Computed values

Sr4IrIn [C2/c]
functional: DFT-r2SCAN
mean Bader basin volume (Sr): 25.3 Å³
mean Bader basin volume (Ir): 38.1 Å³
mean Bader basin volume (In): 71.7 Å³

InAuPd2 [Pmma, No. 51]
functional: DFT-r2SCAN
mean Bader basin volume (Pd): 16.7 Å³
mean Bader basin volume (Au): 18.3 Å³
mean Bader basin volume (In): 15.2 Å³

EuAg2Te2 [P-3m1]
functional: r2SCAN+rVV10
mean Bader basin volume (Ag): 22.9 Å³
mean Bader basin volume (Eu): 21.5 Å³
mean Bader basin volume (Te): 36.5 Å³

Ca2Pt4Ge3P [P-4m2]
functional: DFT-r2SCAN
mean Bader basin volume (Ca): 13.6 Å³
mean Bader basin volume (Pt): 23.5 Å³
mean Bader basin volume (Ge): 15.9 Å³
mean Bader basin volume (P): 17.0 Å³

HfPd6Au2 [C2/m]
functional: DFT-r2SCAN
mean Bader basin volume (Hf): 12.2 Å³
mean Bader basin volume (Pd): 15.8 Å³
mean Bader basin volume (Au): 18.0 Å³

RuMo2V3 [Cmmm, No. 65]
functional: DFT-r2SCAN
mean Bader basin volume (V): 10.2 Å³
mean Bader basin volume (Mo): 17.3 Å³
mean Bader basin volume (Ru): 18.7 Å³

ordered Hf0.25Zr0.75Ru [R-3m, No. 166]
functional: DFT-r2SCAN
mean Bader basin volume (Hf): 13.2 Å³
mean Bader basin volume (Zr): 12.9 Å³
mean Bader basin volume (Ru): 21.4 Å³

PuPa2Li3Se6 [C2/m, No. 12]
functional: DFT-r2SCAN
mean Bader basin volume (Li): 4.1 Å³
mean Bader basin volume (Pa): 22.1 Å³
mean Bader basin volume (Pu): 22.0 Å³
mean Bader basin volume (Se): 34.4 Å³

Ga2PdMg2 [C2/m, No. 12]
functional: DFT-r2SCAN
mean Bader basin volume (Mg): 6.9 Å³
mean Bader basin volume (Pd): 27.2 Å³
mean Bader basin volume (Ga): 25.1 Å³

ScHf2Ni4Si4 [Immm]
functional: DFT-r2SCAN
mean Bader basin volume (Sc): 10.8 Å³
mean Bader basin volume (Hf): 12.7 Å³
mean Bader basin volume (Ni): 13.2 Å³
mean Bader basin volume (Si): 16.2 Å³

Sb2TeS2 [R3m, No. 160]
functional: r2SCAN+rVV10
mean Bader basin volume (Sb): 22.1 Å³
mean Bader basin volume (Te): 36.6 Å³
mean Bader basin volume (S): 26.8 Å³

NaTl3(SeO4)2 [P-3m1]
functional: DFT-r2SCAN
mean Bader basin volume (Na): 8.7 Å³
mean Bader basin volume (Tl): 27.8 Å³
mean Bader basin volume (Se): 8.1 Å³
mean Bader basin volume (O): 16.3 Å³

Nb2SrTl2O7 [C2/m, No. 12]
functional: r2SCAN+rVV10
mean Bader basin volume (Tl): 26.1 Å³
mean Bader basin volume (Sr): 15.6 Å³
mean Bader basin volume (Nb): 8.9 Å³
mean Bader basin volume (O): 13.3 Å³

Ba2TeS4 [P21/m]
functional: r2SCAN+rVV10
mean Bader basin volume (Ba): 26.6 Å³
mean Bader basin volume (Te): 24.0 Å³
mean Bader basin volume (S): 31.1 Å³

π-phase Al9FeMg3Si5
functional: DFT-r2SCAN
mean Bader basin volume (Mg): 6.4 Å³
mean Bader basin volume (Fe): 33.3 Å³
mean Bader basin volume (Al): 8.8 Å³
mean Bader basin volume (Si): 32.6 Å³

Ru3V2Nb [Pmma, No. 51]
functional: DFT-r2SCAN
mean Bader basin volume (Nb): 12.1 Å³
mean Bader basin volume (V): 10.0 Å³
mean Bader basin volume (Ru): 18.0 Å³

CoRb4H6 [Im-3m, No. 229]
functional: DFT-r2SCAN
mean Bader basin volume (Rb): 41.4 Å³
mean Bader basin volume (Co): 11.7 Å³
mean Bader basin volume (H): 14.6 Å³

PtPd2Hf3 [P21/m, No. 11]
functional: DFT-r2SCAN
mean Bader basin volume (Hf): 14.0 Å³
mean Bader basin volume (Pd): 22.1 Å³
mean Bader basin volume (Pt): 25.1 Å³

VAgCeO5 [C2/c, No. 15]
functional: DFT-r2SCAN
mean Bader basin volume (Ag): 22.8 Å³
mean Bader basin volume (Ce): 16.1 Å³
mean Bader basin volume (V): 7.7 Å³
mean Bader basin volume (O): 17.3 Å³

C9H16O4 [P-1]
functional: r2SCAN+rVV10
mean Bader basin volume (C): 7.6 Å³
mean Bader basin volume (H): 5.5 Å³
mean Bader basin volume (O): 17.6 Å³

LaZnSn [P63/mmc]
functional: DFT-r2SCAN
mean Bader basin volume (La): 24.3 Å³
mean Bader basin volume (Zn): 20.2 Å³
mean Bader basin volume (Sn): 34.3 Å³

SrCa6O17P4 [R-3m, No. 166]
functional: DFT-r2SCAN
mean Bader basin volume (Sr): 18.7 Å³
mean Bader basin volume (Ca): 11.5 Å³
mean Bader basin volume (P): 2.8 Å³
mean Bader basin volume (O): 15.3 Å³

α-Hf2O9P2
functional: DFT-r2SCAN
mean Bader basin volume (Hf): 10.0 Å³
mean Bader basin volume (P): 2.7 Å³
mean Bader basin volume (O): 15.8 Å³

C7H3F3O2 [P21/c]
functional: r2SCAN+rVV10
mean Bader basin volume (C): 8.5 Å³
mean Bader basin volume (H): 4.1 Å³
mean Bader basin volume (O): 16.2 Å³
mean Bader basin volume (F): 15.3 Å³

NbHfN [P3m1, No. 156]
functional: DFT-r2SCAN
mean Bader basin volume (Hf): 14.1 Å³
mean Bader basin volume (Nb): 18.2 Å³
mean Bader basin volume (N): 11.0 Å³

ZnRhRuMn [F-43m, No. 216]
functional: DFT-r2SCAN
mean Bader basin volume (Mn): 10.0 Å³
mean Bader basin volume (Ru): 16.3 Å³
mean Bader basin volume (Rh): 16.3 Å³
mean Bader basin volume (Zn): 10.5 Å³

GaMnCu2S4 [I-42m, No. 121]
functional: DFT-r2SCAN
mean Bader basin volume (Cu): 13.4 Å³
mean Bader basin volume (Mn): 13.2 Å³
mean Bader basin volume (Ga): 12.4 Å³
mean Bader basin volume (S): 24.6 Å³

Zn3TaZr4 [P4/mmm, No. 123]
functional: DFT-r2SCAN
mean Bader basin volume (Zr): 16.8 Å³
mean Bader basin volume (Ta): 24.8 Å³
mean Bader basin volume (Zn): 20.1 Å³

C9H27Si3Sn [R32, No. 155]
functional: r2SCAN+rVV10
mean Bader basin volume (Sn): 33.9 Å³
mean Bader basin volume (Si): 9.5 Å³
mean Bader basin volume (C): 14.4 Å³
mean Bader basin volume (H): 7.8 Å³

Sc4Rh3Ag [P4/mmm]
functional: DFT-r2SCAN
mean Bader basin volume (Sc): 10.6 Å³
mean Bader basin volume (Rh): 23.8 Å³
mean Bader basin volume (Ag): 25.4 Å³

Sn2Pb5Ce3 [Cmmm, No. 65]
functional: DFT-r2SCAN
mean Bader basin volume (Ce): 23.6 Å³
mean Bader basin volume (Pb): 31.1 Å³
mean Bader basin volume (Sn): 33.9 Å³

C19H14N2O2 [P-1, No. 2]
functional: r2SCAN+rVV10
mean Bader basin volume (C): 10.2 Å³
mean Bader basin volume (H): 6.4 Å³
mean Bader basin volume (O): 18.3 Å³
mean Bader basin volume (N): 13.3 Å³